r²SCAN+SOC gives the neutral N(i) defect in SrCu3 (space group C2/m, No. 12) (36-atom cell, Sr-rich growth conditions) (remark: doubtful: it includes the strain energy of another functional's geometry) a formation energy E_f of -0.5 eV.

r²SCAN+D3(BJ) predicts that the neutral H(i) defect in InSb2O4Br (space group P4/mmm, No. 123) (relative to the pure elements, supercell of 32 atoms) has a formation energy E_f of 2.0 eV.